Calculated properties

a 3-atom Nb cluster on bare α-Al2O3(0001), lowest heaped or upright form; r2SCAN+rVV10 (remark: the heaped form may be barely stable, or a saddle); shortest Nb-Nb distance in the cluster 2.26 Å; shortest distance to a surface O atom 2.17 Å; Bader net charge on the supported cluster (positive = electron-deficient) 1.12 e; Hirshfeld net spin population N↑ − N↓ of the cluster 3.3 μB; metal–support adhesion energy of the whole cluster, with the free cluster held in its adsorbed shape (positive if bound) 6.23 eV
zinc blende gallium(III) antimonide, Sc on the Ga site, most stable configuration of each charge state; DD-r2SCAN (remark: not checked against measurements); defect relaxation volume for q = 0 15.5 Å^3; rate of change of formation energy with (001) in-plane biaxial tensile strain at charge 0 -61 meV/%; strain derivative of the defect formation energy under uniaxial tension along [110], charge state 0 -30 meV/%
product complex of the gas-phase protolysis Ir(acac)(CO)2 + PH3 → Ir(PH2)(CO)2 + Hacac, singlet; Hacac: acetylacetone (enol), acac: acetylacetonate; ωB97M-V//ωB97X-D3(BJ) (remark: not checked against measurements); enthalpy minus the summed enthalpies of the isolated reactants, all at 298 K 22.0 kJ mol⁻¹
gaseous TiCl3(hmds), name: (bis(trimethylsilyl)amido)trichlorotitanium; G0W0@ωB97X-D3(BJ)//ωB97X-D3(BJ) (remark: not checked against measurements); ionisation energy of occupied level 7, counted from the highest, degenerate levels grouped 12.1 eV; ionisation energy of occupied level 8, counted from the highest, degenerate levels grouped 12.4 eV; ionisation energy of occupied level 9, counted from the highest, degenerate levels grouped 12.5 eV; ionisation energy of occupied level 10, counted from the highest, degenerate levels grouped 12.6 eV; ionisation energy of occupied level 11, counted from the highest, degenerate levels grouped 12.7 eV; ionisation energy of occupied level 12, counted from the highest, degenerate levels grouped 13.2 eV
polar orthorhombic HfO<sub>2</sub> (space group Pca2_1) with 3.12% of the cations replaced by Ba and 6.25% by Ta, mechanically free, single Hf<sub>29</sub>Ta<sub>2</sub>BaO<sub>64</sub> SQS, monodomain, long axis as 1, polarization as 3, sign of P taken from the fluorite reference; DFT (PBEsol) (remark: not checked against measurements); piezoelectric charge coefficient (d33) -2.2 pm/V; piezoelectric charge coefficient (d31) -3.6 pm/V; piezoelectric charge coefficient (d32) -1.7 pm/V; piezoelectric charge coefficient (d15) -2.3 pm/V; piezoelectric charge coefficient (d24) 8.9 pm/V; effective piezoelectric coefficient d33,f of a clamped film along c -3.97 pm/V
nickel monosilicide (NiSi) in #62, Sb randomly substituted for Si, concentration 6% on the silicon sublattice, 3.1 per 100 sites overall; DFT (PBEsol); DOS at E<sub>F</sub> 0.29 states/(eV atom)
atomic Ir adsorbed on Al/Ir-terminated IrAl(110) precovered with 3.9 I per nm², cell cross-section 1.02 nm^2; RPBE//rev-vdW-DF2 (remark: the same calculation in rev-vdW-DF2 missed its lab check on clean surfaces); E<sub>f</sub> vs. bulk Ir 1.34 eV; change in adsorption energy relative to the clean surface (positive = weaker binding) -0.19 eV
S at the Σ3 (111)[1-10] symmetric tilt grain boundary in bcc W, one solute atom per 0.70 nm²; DFT (PBEsol) (remark: the same calculation in r2SCAN missed its lab check); minimum segregation energy over all sites, relative to a substitutional site in bulk W (negative if bound) -2.77 eV
ordered Mg<sub>0.25</sub>Zn<sub>0.75</sub>Se in #215, H on the Se site, atomically ordered alloy; r2SCAN meta-GGA; QTAIM charge of the H atom with the defect in the +1 charge state -0.61 e; QTAIM charge of the H atom with the defect in the -1 charge state -0.61 e
pristine TiN (100) facet, Cl atom (in Cl3Ti; bonded to Ti, and to Ti of the surface; one of 3 alike) of the adsorbed product of the step TiCl4 → TiCl3* + Cl*, adsorbate coverage of 0.86 per nm²; r2SCAN+rVV10 (remark: not fully relaxed in its magnetic state; the product may have lower forms); d(Cl–Ti) 2.31 Å; r(Cl_ads–Ti_surf) 2.59 Å; vertical position with respect to the top non-H surface atom prior to adsorption 2.5 Å
zinc blende ZnO with Li on 25% of the cation sites and Ga on 25% of the cation sites, stress-free, one quasi-random Zn24Li12Ga12O48 cell; HSE06 on r2SCAN+rVV10 geometries (remark: not checked against measurements); energy relative to the wurtzite phase 17.8 meV per formula unit
cubic yttrium sesquioxide, Ca on the Y site adjacent to Zr on the Y site, charge -1, spin 1/2, on the Y site with 6 O at a mean 2.28 Å and the Y site with 6 O at a mean 2.28 Å, about C1 symmetry, nucleus: O with 1 Zr at 2.17 Å, 2 Y at 2.26 to 2.35 Å and 1 Ca at 2.44 Å, 2.17 Å from the atom with the most spin; HSE06 hybrid DFT; ¹⁷O A<sub>iso</sub> -14.3 MHz; A<sub>dip</sub>(¹⁷O) (A∥ = A<sub>iso</sub> + 2A_dip) -1.78 MHz; ¹⁷O quadrupole coupling constant -1.42 MHz; asymmetry parameter η 0.58; site spin magnetisation (Voronoi-cell integration) 0.014 electrons; s-orbital spin population in the atom's PAW sphere 0.002 electrons
aqueous oxidation of the Si-H bond of Si(OSiH3)(SiH3)2-H (a cluster model of silicon's native oxide) by peracetic acid with HF, 3 more H2O in the explicit shell, preassociated etchant at 1 mol/L, alternative to the lowest route, oxidation in one elementary step; ωB97M-V/C-PCM//B3LYP-D4 (remark: this method missed its lab check; probably too high, as this functional overestimates saddles with a long O-O bond); Gibbs energy of activation at 25 °C taken as the largest increase from the reactants or any preceding minimum 160.1 kJ mol⁻¹
dissociation of adsorbed CHNH<sub>2</sub> into CNH<sub>2</sub>* and H* on Al-terminated NiAl(100); rev-vdW-DF2 (remark: this method missed its lab check); activation energy from the adsorbed reactant 1.39 eV
atomic N adsorbed on graphite(0001), 0.77 adsorbates per nm²; RPBE-D3//r2SCAN+rVV10 (remark: not checked against measurements); energy of adsorption, negative when adsorption is favorable -0.55 eV; adsorption energy relative to ½ N<sub>2</sub> 4.50 eV
reaction TaCp(CO)2* → TaCp(CO)* + CO* on N-terminated ε-TaN(10-11); rev-vdW-DF2 (remark: this method missed its lab check; a pose with a barely broken bond is lower); activation energy from the adsorbed reactant 0.04 eV